Calculations on a neutral interstitial H atom (H_i) in LaY4Se5 (R-3m) (30-atom cell, chemical potentials of the pure elements) with DFT-PBEsol yield a formation energy E_f of -0.15 eV.